Simulation summary

gaseous POBr, name: bromooxophosphorus
functional: binary-encounter-Bethe (BEB) theory on G0W0 levels//ωB97X-D3(BJ)
remark: this method missed its lab check
maximum of the total ionization cross section σ_ion(E) for electron collisions: 8.64 Å²

SnCl2 + PH3 → Sn(PH2)Cl + HCl protolysis transition state in the gas phase, reaction path with 2S+1 = 1
functional: ωB97X-D3(BJ)
magnitude of the imaginary wavenumber: 676 cm^-1
Hirshfeld charge of the first reactant fragment: -0.07 e

[Sn(NO3)2(H2O)2] in water, roughly pentagonal pyramidal, singlet, ligand bound by 4 O; ligand, in any protonation state: nitrate
functional: B3LYP-D4/C-PCM with no outer waters
largest harmonic vibrational wave number ν̃: 3824 cm^-1

Ta(CH3OH)(CH3O)2N* → Ta(CH3O)2N* + CH3OH* on the N-terminated ε-TaN(10-11) surface
functional: rev-vdW-DF2
remark: the barrier may be too low, as DFT didn't follow the whole path
dTS(Ta-O), breaking bond: 3.16 Å
absolute value of the transition-state imaginary frequency, frozen slab: 48 cm^-1
net charge on the adsorbate at the saddle point (Bader partitioning): -0.38 e
ZPE correction to the forward barrier: -0.04 eV

loss of one H atom from adsorbed CH3CH2OH to the Mo(110) surface, leaving CH3CHOH* and H*, at a (CH3)3CN precoverage of 2.9 per nm², surface cell area 1.75 nm²
functional: harmonic transition-state theory on r²SCAN+rVV10//rev-vdW-DF2
remark: the same calculation in rev-vdW-DF2 missed its lab check on clean surfaces' barriers; any barrier to entering the layer is left out
log10 of the reactive uptake coefficient at 300 °C, excluding site blocking by the layer: -3.7

theta-Al2O3, Hf–vacancy defect pair (Hf_Al–V_Al), q = -1, S = 1/2, at the Al site with 4 O neighbors (avg. 1.77 Å) and the Al site with 6 O neighbors (avg. 1.93 Å), approximately Cs symmetry
functional: PBEsol on HSE06 geometries
spin population summed over all Al atoms: -0.01 electrons
spin population summed over all Hf atoms: 0.00 electrons
spin population summed over all O atoms: 1.01 electrons

gaseous Co(SiH3)(CO)3, name: tricarbonyl(silyl)cobalt
functional: PBE0-D3(BJ)//ωB97X-D3(BJ)
remark: not checked against measurements; the double hybrid and the other functionals disagree
IE_ad (rearranged cation structure): 7.35 eV
adiabatic electron affinity (AEA) for forming the rearranged anion: 2.23 eV
anion vertical detachment energy (after anion rearrangement): 2.88 eV

Ge(100)-(2×1), with one Cl on each dimer atom, after replacing 6.3 Cl per nm² by F, removal of one surface atom as GeF2(g), 1.28 nm² cell
functional: RPBE//r²SCAN+rVV10
remark: not checked against measurements; an upper bound
E_rem, lowest value among the sites found, any ligands sourced from the surface: 1.34 eV

the reaction AlHF* → AlH* + F* on Al-terminated Ni2Al3(10-11)
functional: RPBE//rev-vdW-DF2
remark: this method puts whole depositions too far uphill
reaction energy with each species adsorbed separately: -0.12 eV

WSi2 (space group No. 139), bound C–vacancy pair, with the vacancy on the Si site,
functional: RPBE on rescaled r²SCAN geometries
remark: not checked against measurements
log₁₀(N_vac/N_host) for a trapped C fraction of 0.5 at T = 100 °C: -34.8
log₁₀(N_vac/N_host) for a trapped C fraction of 0.5 at T = 400 °C: -19.3
log₁₀(N_vac/N_host) for a trapped C fraction of 0.5 at T = 800 °C: -12.2

amorphous In-Ga-Zn oxide (In:Ga:Zn = 10:1:1), Ga atom (with a share of the trapped electrons; neighbours O at 1.86, 1.88 and 1.96 Å; nearest metal In at 2.78 Å; 1.81 Å from the defect) at an O vacancy (charge 0; the missing O was bonded to 2 In and 1 Ga; nearest metals In at 1.7 Å, Ga at 1.8 Å, In at 2.6 Å, Zn at 3.7 Å and Ga at 3.8 Å)
functional: r2SCAN
remark: not checked against measurements; a learned potential made the glass; with the core hole its sign may differ
initial-state contribution to the Ga 1s binding energy shift from the average over Ga atoms in the defect-free film: 0.72 eV
Ga 1s BE shift (initial state only, same atom, defective minus pristine): 0.34 eV

Ir (space group No. 225), triangle-shaped iridium nanoisland containing 15 atoms on the (111) terrace, unreconstructed, monolayer-high, unfaulted stacking, 6×6 supercell, B-type step edges (triangular microfacets)
functional: PBEsol
work function φ: 5.11 eV